Computed values

Compound, System, Method, Remark, Al 2p3/2 relative binding energy (substrate line set to zero) [eV]
a-Al2O3 functionalized with OH at 7.2 groups/nm², "surface Al atom (bonded to 5 O, and to O of the adsorbate; 2.0 Å below the adsorbate-free surface's top heavy atom) beside intact adsorbed hexafluoroacetylacetone (enol), coverage 0.90 per nm²", PBEsol ΔSCF on r2SCAN+rVV10 geometries, "its lab check passed, but had no case like this; one small patch, and a learned potential made the glass; the surface is metastable, as it has a lower form", 0.71
pristine RuAl (110) facet, "surface Al atom (bonded to 6 Ru and 2 Al, and to Mo of the adsorbate; 0.3 Å below the adsorbate-free surface's top heavy atom) beside intact adsorbed MoCl5, coverage 1.00 per nm²", PBEsol ΔSCF on r2SCAN+rVV10 geometries, "its lab check passed, but had no case like this; at best metastable, as a reacted form is lower", -0.17
pristine NiAl (110) facet, "surface Al atom (bonded to 6 Ni and 4 Al, and to O of the adsorbate; 0.1 Å above the adsorbate-free surface's top heavy atom; one of 2 alike) beside intact adsorbed SO2, coverage 1.08 per nm²", RPBE ΔSCF on r2SCAN+rVV10 geometries, "its lab check passed, but had no case like this", 0.37
pristine AlN (10-10) facet, "surface Al atom (bonded to 3 N, and to C of the adsorbate; 0.1 Å below the adsorbate-free surface's top heavy atom) beside intact adsorbed MgCp2, coverage 1.08 per nm²", PBEsol ΔSCF on r2SCAN+rVV10 geometries, "its lab check passed, but had no case like this; partly dissociated, with a bond stretched by over 18%", 0.78